Within r²SCAN, tetragonal Y$_{2}$PS (space group P4/mmm) is found to have an average Bader charge of Y of 1.81 e, an average Bader charge of P of -1.99 e and an average Bader charge of S of -1.62 e.

Within r²SCAN, Zr3IrCu2 (space group Cmmm) is found to have an average Bader charge of Zr of 1.44 e, an average Bader charge of Ir of -2.16 e and an average Bader charge of Cu of -1.09 e.

Within r²SCAN, orthorhombic ZrCoGe$_{3}$ (space group Cmmm) is found to have an average Bader charge of Zr of 1.59 e, an average Bader charge of Co of -0.64 e and an average Bader charge of Ge of -0.32 e.

Within r²SCAN, hexagonal TiPdZn (space group P6$_{3}$/mmc) is found to have an average Bader charge of Ti of 1.21 e, an average Bader charge of Pd of -1.14 e and an average Bader charge of Zn of -0.07 e.

monoclinic Ca$_{3}$Ag$_{2}$Si$_{4}$ (space group C2/m) was studied in r²SCAN, where its average Bader charge of Ca equals 1.42 e, its average Bader charge of Ag equals -0.82 e and its average Bader charge of Si equals -0.66 e.

tetragonal Co$_{2}$ZnAl$_{3}$ (space group P4/mmm) was studied in r²SCAN, where its average Bader charge of Co equals -2.21 e, its average Bader charge of Zn equals -0.83 e and its average Bader charge of Al equals 1.75 e.

TiNbZn (space group C2/m) was studied in r²SCAN, where its average Bader charge of Ti equals 0.83 e, its average Bader charge of Nb equals -0.11 e and its average Bader charge of Zn equals -0.72 e.

Within r2SCAN+rVV10, triclinic C$_{5}$H$_{6}$N$_{4}$ (space group P$\bar{1}$) is found to have an average Bader charge of C of 0.71 e, an average Bader charge of H of 0.28 e and an average Bader charge of N of -1.30 e.

orthorhombic Ta$_{3}$W$_{2}$Cr (space group Cmmm) was studied in r²SCAN, where its average Bader charge of Ta equals 0.59 e, its average Bader charge of W equals -0.84 e and its average Bader charge of Cr equals -0.10 e.

Within r²SCAN, Sc2Fe5ZnB2 (space group P4/mbm, no. 127) is found to have an average Bader charge of Sc of 1.49 e, an average Bader charge of Fe of -0.15 e, an average Bader charge of Zn of -0.31 e and an average Bader charge of B of -0.96 e.

cubic ScRuPdSn (space group F$\bar{4}$3m) was studied in r²SCAN, where its average Bader charge of Sc equals 1.56 e, its average Bader charge of Ru equals -1.03 e, its average Bader charge of Pd equals -0.85 e and its average Bader charge of Sn equals 0.31 e.

SrPd2Si (space group Cmcm) was studied in r²SCAN, where its average Bader charge of Sr equals 1.40 e, its average Bader charge of Pd equals -0.92 e and its average Bader charge of Si equals 0.44 e.

hexagonal Nb$_{3}$ZnC$_{2}$ (space group P6$_{3}$/mmc) was studied in r²SCAN, where its average Bader charge of Nb equals 1.44 e, its average Bader charge of Zn equals -0.60 e and its average Bader charge of C equals -1.86 e.

Mg3CuAg2 (space group P4/mmm) was studied in r²SCAN, where its average Bader charge of Mg equals 1.55 e, its average Bader charge of Cu equals -1.63 e and its average Bader charge of Ag equals -1.51 e.

Within r²SCAN, tetragonal Ni$_{5}$Pt$_{4}$Au (space group P4/mmm) is found to have an average Bader charge of Ni of 0.41 e, an average Bader charge of Pt of -0.43 e and an average Bader charge of Au of -0.34 e.

orthorhombic RbBiHgTe$_{3}$ (space group Cmcm) was studied in r2SCAN+rVV10, where its average Bader charge of Rb equals 0.80 e, its average Bader charge of Bi equals 0.88 e, its average Bader charge of Hg equals 0.07 e and its average Bader charge of Te equals -0.58 e.